Calculated properties

the aqueous equilibrium [SiO(OH)3]⁻ + C6H6O3 ⇌ [Si(C6H5O3)(OH)4]⁻ (ligand, in any protonation state: maltolate) was studied in r²SCAN-D4/SMD//B3LYP-D4 with 12 explicit outer waters (remark: not checked against measurements, and ωB97M-V/SMD's mean absolute error on binding constants is 1.8 log units), where its log10 of the equilibrium constant at 25 °C equals -4.8.